DFT results

PBEsol run on RuRh3 in Pm-3m, (311) surface, 9.1 Å film finished: surface energy per unit area = 3.05 J/m²
SevenNet-l3i5 (machine-learned potential) run on InLaZn2 in Pmma, (001) surface, 7.7 Å thick film finished: surface energy per unit area = 0.29 J/m²
PBEsol run on TaPt3Ni in C2/c, (001) surface, 6.7 Å film finished: surface energy per unit area = 2.24 J/m²
r²SCAN run on CrRu4Ti3 in P4/mmm, (110) surface, 6.4 Å thick film finished: surface energy per unit area = 2.67 J/m²
r²SCAN run on Hf2N4NbZr in I-4m2, (100) surface, 9.0 Å thick film finished: surface energy per unit area = 1.58 J/m²
PET-OMAD-S+D3(BJ) (machine-learned potential) run on Cd2S3Se2Zn3 in Imm2, (100) surface, 7.9 Å thick film finished: surface energy per unit area = 0.66 J/m²
r²SCAN+SOC run on AlAuCa in P4/nmm, (100) surface, 15.0 Å thick film finished: surface energy per unit area = 1.02 J/m²
r²SCAN+rVV10 run on CdSe2TeZn2 in P3m1, (11-20) surface, 4.2 Å thick film finished: surface energy per unit area = 0.38 J/m²
HISS run on Al3Ni2Pd in P4/mmm, (101) surface, 8.3 Å thick film (remark: doubtful: it includes the strain energy of another functional's geometry) finished: surface energy per unit area = 2.24 J/m²
r²SCAN run on Al6FeSi2 in P-62m, (10-10) surface, 17.3 Å thick film finished: surface energy per unit area = 0.83 J/m²
LDA run on monoclinic NaSbS2 in C2/c, (001) surface, 14.2 Å film (remark: doubtful: it includes the strain energy of another functional's geometry) finished: surface energy per unit area = 0.32 J/m²
MS-PBEl run on K3NbO2S2 in Fmm2, (110) surface, 17.2 Å thick film (remark: doubtful: it includes the strain energy of another functional's geometry) finished: surface energy per unit area = 0.24 J/m²
PBEsol run on Mg2OSc6 in Fm-3m, (111) surface, 15.6 Å thick film finished: surface energy per unit area = 1.27 J/m²
HSE12s run on Al3RhRu2 in P-3m1, (10-10) surface, 7.3 Å thick film (remark: doubtful: it includes the strain energy of another functional's geometry) finished: surface energy per unit area = 2.97 J/m²
r²SCAN run on CoGeMgRu in F-43m, (110) surface, 14.6 Å thick film finished: surface energy per unit area = 1.72 J/m²
HSE06 run on AgAlSr2 in P21/m, (010) surface, 7.0 Å thick film (remark: doubtful: it includes the strain energy of another functional's geometry) finished: surface energy per unit area = 0.61 J/m²